First-principles data

crystal  space group  system  theory  remark  result
aluminum zirconium oxide Al₂ZrO₅  Pbam  -  HSE06 hybrid DFT  -  calculated band gap 4.7 eV
cobalt beryllium boride Co₂BeB  P6̄m2  (202̄1) surface plane  r2SCAN meta-GGA  -  surface energy 2.3 J/m2
LiCrO₂ (lithium chromium oxide)  P3̄m1  -  r2SCAN+U  -  calculated band gap 3.5 eV
Ti4MoNi3  Cmmm  -  r2SCAN meta-GGA  -  volume 14 Å³/atom
ReIr  Pmma  -  r2SCAN meta-GGA  -  shear modulus 247 GPa; Young's modulus 616 GPa
Bi2IrTe5  R-3m  -  r2SCAN+rVV10  -  volume 31 Å³/atom
CuMgNiCoSe4  P63/mmc  -  r2SCAN+rVV10  -  density 5.72 g/cm³; energy above competing phases 93 meV/atom; cohesive energy 3.86 eV/atom; states at Fermi level 0.33 per eV per atom
Sc₂Mn₃Co intermetallic  P6₃/mmc  (112̄0) surface plane, no spin  DFT (PBEsol)  -  work function 3.7 eV
bismuth manganese iron oxide Bi₂MnFeO₆  P1  -  r2SCAN meta-GGA  -  density 8.36 g/cm³; cohesive energy 4.51 eV/atom
Cu₃Cd₂Mn₃Tc₈O₂₄  Pm3̄  -  r2SCAN+U  the magnetic order is undecided  largest atomic moment 4.07 μB; magnetisation 0.16 T; lead of parallel spins over the best other order -169 meV per magnetic atom
tungsten molybdenum chromium carbide WMoCr₂C₄  R3̄m  -  r2SCAN meta-GGA  -  net magnetic moment 0.0 μB/atom
copper iron oxide Cu₁₆Fe₆O₁₇  C2  -  HSE06 hybrid DFT  -  net magnetic moment 0.0 μB/atom